First-principles data

formula; space group; functional; result
MnSn2; I4/mcm; r2SCAN; "crystal density 7.68 g/cc; energy above the convex hull of competing phases 49 meV per atom; cohesive energy Ec 3.23 eV atom⁻¹; DOS at the Fermi level 0.36 per eV per atom"
AlSiO3; P-31m; AFQMC on cohesion (with the RPA's size correction); "AFQMC atomization energy per atom 6.31 eV atom⁻¹; correlation fraction of the cohesive energy (E_coh^corr/E_coh) 30 %"
SrZnAsF; P4/nmm; r²SCAN+rVV10; ΔHf -2.1 eV atom⁻¹
RbSrCl3; R-3; r2SCAN; "shear modulus of elasticity 5 GPa; modulus of elasticity in tension 15 GPa"
β-ZnC2O4; -; r²SCAN+rVV10; compression modulus 63 GPa
CaSc2H7; I4/mmm; r2SCAN; total magnetic moment per atom 0.0 μB per atom
Mn5As4; Cmc21; r2SCAN; cell volume per atom 17 Å^3/atom
Zr2MoIn; Fm-3m; r2SCAN; first-step H2 uptake by mass 0.13 %